Calculated properties

Q: What does HSE give for SnCd$_{3}$Cu$_{9}$Sb$_{3}$S$_{13}$ (R3)?
A: The enthalpy of formation is -0.43 eV/atom.

Q: What does r2SCAN+rVV10 give for OF$_{2}$ (Aea2)?
A: The enthalpy of formation is -0.02 eV/atom.